Calculated properties

Calculations on aqueous-phase Si–O bond scission via O-attack of NH2OH on the SiO2 model cluster Si(OH)2F-OSi(OH)3 (3 further explicit waters, etchant at 1 mol/L, associative path) with PBE0-D3(BJ)/SMD//B3LYP-D4 (remark: this method missed its lab check) yield a free energy of the pre-reaction complex with respect to the isolated reactants at 25 °C of -6.3 kJ mol⁻¹, a Gibbs free energy of the first transition state (Si-O bond formation) relative to the separated reactants at 25 °C of 22.4 kJ mol⁻¹, a relative Gibbs energy of intermediate 1 (adduct, 25 °C, separated reactants = 0) of 5.0 kJ mol⁻¹, a relative free energy at 25 °C of the adduct formed as the second intermediate, with the sum of the isolated reactants set to zero of 68.5 kJ mol⁻¹, a ΔG‡ for Si-O bond cleavage via TS3 measured from the separated reactants at 25 °C of 73.1 kJ mol⁻¹ and a ΔG of the product complex vs. separated reactants (25 °C) of 28.0 kJ mol⁻¹.
With LC-ωPBE-D3(BJ)/SMD//B3LYP-D4, we obtain for Si–H bond cleavage in SiF3-H by HF2⁻ in aqueous solution (3 further explicit waters, etchant at 1 mol/L, associative path) (remark: this method missed its lab check) a free energy of the pre-reaction complex with respect to the isolated reactants at 25 °C of 32.9 kJ mol⁻¹, a relative Gibbs energy of intermediate 1 (adduct, 25 °C, separated reactants = 0) of -18.2 kJ mol⁻¹, a ΔG(isolated reactants → TS2) at 25 °C (Si-F formation and 2 H transfers in TS2) of 2.6 kJ mol⁻¹, a relative free energy at 25 °C of the adduct formed as the second intermediate, with the sum of the isolated reactants set to zero of -7.9 kJ mol⁻¹, a Gibbs energy of the third transition state relative to the separated reactants (Si-H breaks and H transfer, 25 °C) of 7.8 kJ/mol and a ΔG of the product complex vs. separated reactants (25 °C) of -129.4 kJ mol⁻¹.
With ωB97M-V/SMD//B3LYP-D4, we obtain for the wet-etch step in which aqueous F⁻ breaks the Si-C bond of the SiC or SiCO model cluster Si(OH)3-C(SiH3)3 (3 further explicit waters, etchant at 1 mol/L, associative path) (remark: this method missed its lab check) a free energy of the pre-reaction complex with respect to the isolated reactants at 25 °C of 5.9 kJ mol⁻¹, a Gibbs free energy of the first transition state (Si-F bond formation) relative to the separated reactants at 25 °C of 44.6 kJ mol⁻¹, a Gibbs free energy of the intermediate (adduct) relative to the separated reactants at 25 °C of 38.7 kJ mol⁻¹, a ΔG_TS2 relative to the free reactants (Si-C breaking with H transfer, T = 25 °C) of 77.0 kJ mol⁻¹ and a ΔG of the product complex vs. separated reactants (25 °C) of -45.7 kJ mol⁻¹.
With r²SCAN-D4/SMD//B3LYP-D4, we obtain for the splitting of the Si–O linkage of Si(NH2)2(OH)-OSiH3 (a molecular model of silicon oxynitride) by a molecule of H3PO4 in aqueous media (3 further explicit waters, etchant at 1 mol/L, associative path) (remark: this method missed its lab check) a free energy of the pre-reaction complex with respect to the isolated reactants at 25 °C of -21.1 kJ mol⁻¹, a ΔG‡(TS1) relative to separated reactants (Si–O formation + 3 H transfers, 25 °C) of -6.5 kJ mol⁻¹, a relative Gibbs energy of intermediate 1 (adduct, 25 °C, separated reactants = 0) of -39.5 kJ mol⁻¹, a ΔG‡ of TS2 (2 H transfers) measured from the separated reactants at 25 °C of -31.6 kJ mol⁻¹, a relative free energy at 25 °C of the adduct formed as the second intermediate, with the sum of the isolated reactants set to zero of -65.1 kJ mol⁻¹ and a Gibbs free energy of TS3 (Si-O bond formation) relative to the separated reactants at 25 °C of -34.8 kJ mol⁻¹.